Calculated properties

PBEsol run on MgV2O6 (space group C2/m), neutral O vacancy (2-fold site), 27-atom cell, from the pure elements finished: defect formation energy = 4.56 eV
PET-OMat-S (machine-learned potential) run on orthorhombic CoWP(010) surface (space group Pnma, No. 62), 3.8 Å thick film finished: specific surface energy = 2.25 J m⁻²